1. Ir(C2H4)Cp adsorbed on Ir(211) precovered with 4.4 CO per nm², A = 1.82 nm²: rev-vdW-DF2 minimum Ir-Ir bond length between adsorbate and surface 2.60 Å, smallest bond length between C of the adsorbate and Ir of the surface 2.07 Å, max. Ir-C bond length (adsorbate) 2.17 Å, longest C–C bond in the adsorbed species 1.52 Å